rhombohedral Y₂(CN₂)₃ [R-3c, #167], vacancy on the N sublattice | r2SCAN with HSE06 band edges | zero-phonon line energy E_ZPL for capture of a hole by the defect with charge 0: 3.79 eV | relaxation energy for hole capture in charge state 0: 1.02 eV | ⟨ħω⟩ (h⁺ capture, initial q = 0): 104 meV | classical hole capture barrier (q = 0): 1.90 eV | E_em (radiative h⁺ capture, initial charge 0): 2.78 eV | emission FWHM at 300 K for hole capture in charge state 0: 0.78 eV